Simulation summary

La5Si3/Si(001) interface, with Ir segregated at the interface; r²SCAN; specific interfacial energy: -0.21 J/m2
Mo/CdS(0001) interface; r²SCAN; specific interfacial energy: 0.83 J/m2
NbH2/AlN(000-1) interface; r²SCAN; specific interfacial energy: 1.24 J/m2
ZrRh3/BeTe(001) interface; r²SCAN; specific interfacial energy: 0.50 J/m2
Er2Pt on Ge(001); r²SCAN; specific interfacial energy: -0.74 J/m2
Er3Si5/Si(110) interface, with Sn segregated at the interface; r²SCAN; specific interfacial energy: 0.59 J/m2
RuGa on AlAs(001); r²SCAN; specific interfacial energy: 0.86 J/m2
YC2 on AlGaN2(10-10); r²SCAN; specific interfacial energy: 0.92 J/m2
ScNiSi on β-Ga2O3(100); r²SCAN; specific interfacial energy: -2.06 J/m2
VIr on Si(111); r²SCAN; specific interfacial energy: 0.18 J/m2
Er3Si5/Si(110) interface, with B segregated at the interface; r²SCAN; specific interfacial energy: 0.56 J/m2
TiH2/Si(110) interface; r²SCAN; specific interfacial energy: 0.94 J/m2
LaPd5 on Cd2SeTe(001); r²SCAN; specific interfacial energy: -0.23 J/m2
Ni4B3/BP(110) interface; r²SCAN; specific interfacial energy: 1.98 J/m2
LaCu2/AlGaSb2(001) interface; r²SCAN; specific interfacial energy: -0.93 J/m2
Ag/InGaAs2(001) interface; r²SCAN; specific interfacial energy: 0.79 J/m2